InGaSb2 (space group Cm) / r2SCAN / lowest optical phonon at the zone centre (negative if imaginary): 32.12 cm⁻¹
GaAuTi (space group F-43m) / MACE-MPA-0 (machine-learned potential) / lowest optical phonon at the zone centre (negative if imaginary): 153.4 cm⁻¹
CsHO (space group Cmc21), +3% biaxial strain in the (001) plane, other dimensions held / MACE-MPA-0 (machine-learned potential) (remark: doubtful) / lowest optical phonon at the zone centre (negative if imaginary): 50.26 cm⁻¹
Cu₅YAs (space group P4/mmm) / PBEsol / lowest optical phonon at the zone centre (negative if imaginary): -64.48 cm⁻¹
ordered Cd₀.₆Zn₀.₄Se₀.₂Te₀.₈ (space group I-4m2) / Stillinger-Weber (force field) / lowest optical phonon at the zone centre (negative if imaginary): 44.62 cm⁻¹
RuMnTiHf (space group P4mm) / PET-OMat-S (machine-learned potential) / lowest optical phonon at the zone centre (negative if imaginary): 113.2 cm⁻¹
Pd₃W (space group I4/mmm), ε_[110] = -1%, uniaxial / r2SCAN / lowest optical phonon at the zone centre (negative if imaginary): 118.0 cm⁻¹
WVNbTi (space group F-43m), at 3 GPa / PBEsol / lowest optical phonon at the zone centre (negative if imaginary): 171.9 cm⁻¹
Al₂Nb (space group P6/mmm) / r2SCAN / lowest optical phonon at the zone centre (negative if imaginary): 112.0 cm⁻¹
Zr2VB4 (space group Immm), -1.2% biaxial strain in the (001) plane / r2SCAN / lowest optical phonon at the zone centre (negative if imaginary): 177.6 cm⁻¹
ordered Mg₀.₅Cd₀.₅Se₀.₅S₀.₅ (space group I4₁md) / r2SCAN / lowest optical phonon at the zone centre (negative if imaginary): 58.01 cm⁻¹
WV₄Ti (space group F-43m), +2% (001) biaxial strain / SevenNet-l3i5 (machine-learned potential) / lowest optical phonon at the zone centre (negative if imaginary): 96.51 cm⁻¹
GaAs (space group P4₂/mnm), +3.6% (001) biaxial strain / PBEsol / lowest optical phonon at the zone centre (negative if imaginary): 36.75 cm⁻¹
ordered Sn₀.₂₅Si₀.₂₅Ge₀.₅ (space group Pm), ε_[010] = -1%, uniaxial / PBEsol / lowest optical phonon at the zone centre (negative if imaginary): 41.90 cm⁻¹
Au₂Cr (space group P6₃/mmc) / r2SCAN (remark: not the ground state) / lowest optical phonon at the zone centre (negative if imaginary): 36.94 cm⁻¹
HfIn₂CdO₆ (space group R3), lattice fixed to that of CdIn₂GeO₆ / r2SCAN / lowest optical phonon at the zone centre (negative if imaginary): 116.4 cm⁻¹ / mean electronic relative permittivity: 4.261 / long-wavelength refractive index (mean over directions): 2.064 / birefringence (extraordinary less ordinary index): -0.070
Al₂NP (space group Pmn2₁), at 12 GPa / PBEsol / lowest optical phonon at the zone centre (negative if imaginary): 85.46 cm⁻¹
CoRhP (space group F-43m) / r2SCAN / lowest optical phonon at the zone centre (negative if imaginary): 271.9 cm⁻¹
YInOSe2 (space group P4/nmm) / SevenNet-l3i5 (machine-learned potential) / lowest optical phonon at the zone centre (negative if imaginary): 19.83 cm⁻¹
Ga4AlP4As (space group I-4m2) / GFN1-xTB (tight binding) / lowest optical phonon at the zone centre (negative if imaginary): 61.60 cm⁻¹
Y2CBr2 (space group R-3m) / PET-OMat-S+D3(BJ) (machine-learned potential) / lowest optical phonon at the zone centre (negative if imaginary): 79.39 cm⁻¹
ZrO₂ (space group C2/m) / r2SCAN / lowest optical phonon at the zone centre (negative if imaginary): 98.77 cm⁻¹ / mean electronic relative permittivity: 4.009 / long-wavelength refractive index (mean over directions): 2.002; vs experiment: ZrO2 (phase not stated): electronic permittivity 4.84, refractive index 2.2 (mean index)
HgSnSe (space group P3m1) / HSE06 / lowest optical phonon at the zone centre (negative if imaginary): 50.90 cm⁻¹
Ba2Sn3O8 (space group C2/m), +0.75% biaxial strain in the (001) plane / SevenNet-l3i5 (machine-learned potential) / lowest optical phonon at the zone centre (negative if imaginary): 92.59 cm⁻¹
NiIrMnNb (space group Pmmm) / PBEsol / lowest optical phonon at the zone centre (negative if imaginary): 158.3 cm⁻¹
Y₂La₂O₄TeSe (space group Amm2), +1% (001) biaxial strain / PBEsol / lowest optical phonon at the zone centre (negative if imaginary): 54.79 cm⁻¹ / mean electronic relative permittivity: 6.744 / long-wavelength refractive index (mean over directions): 2.597
ScOBr (space group P4/nmm) / r2SCAN / lowest optical phonon at the zone centre (negative if imaginary): 43.10 cm⁻¹ / mean electronic relative permittivity: 4.259 / long-wavelength refractive index (mean over directions): 2.064 / birefringence (extraordinary less ordinary index): -0.286
Zn₂CaP (space group Cm) / HISS / lowest optical phonon at the zone centre (negative if imaginary): 107.8 cm⁻¹
WNbVC₃ (space group I4mm), ε_[100] = +1.5%, uniaxial / PBEsol / lowest optical phonon at the zone centre (negative if imaginary): 135.1 cm⁻¹
MgK₂GeSe₄ (space group I-42m), +3.6% (110) biaxial strain / PBEsol / lowest optical phonon at the zone centre (negative if imaginary): 74.15 cm⁻¹ / mean electronic relative permittivity: 5.344 / long-wavelength refractive index (mean over directions): 2.312
β-ZrSi, ε_[010] = -1.2%, uniaxial / PET-OMat-S (machine-learned potential) / lowest optical phonon at the zone centre (negative if imaginary): 151.9 cm⁻¹
TaNb3V4Al4 (space group Pmm2) / PET-MAD-S 1.6 (machine-learned potential) / lowest optical phonon at the zone centre (negative if imaginary): 86.43 cm⁻¹